Computed values

We ran r2SCAN meta-GGA on neutral Lu on the Ga site in L12 LuGa3 (32-site supercell) and found that its mean outward NN displacement Δr around the defect is 0.055 Å and its largest atomic shift in the host crystal is 0.142 Å.

We ran DFT (PBEsol) on LaBiPb2 (space group P4/mmm, no. 123) and found that its max. Γ phonon freq. (computed cell) is 118.0 cm-1.